Simulation summary

compound & case & functional & remark & result \\
\hline
O-precovered Mo(110) (10.7 O per nm²) with adsorbed MoOF$_{4}$ & supercell area of 1.12 nm² & optB88-vdW//rev-vdW-DF2 & the same calculation in rev-vdW-DF2 missed its lab check on clean surfaces; the layer rearranges into a higher form than its reference, and a lower one may exist; an adsorbed state may be short-lived; the layer has a lower arrangement that the search missed & adsorption energy, with more negative values meaning stronger binding -1.65 eV \\
clean Rh(111) & C atom (bonded to 3 H and N) of intact adsorbed HNEtMe, surface coverage 1.01 nm⁻² & r²SCAN ΔSCF on r²SCAN+rVV10 geometries & its lab check passed, but had no case like this & C 1s binding energy (referenced to the Fermi level, calibrated to one measured line) 285.58 eV \\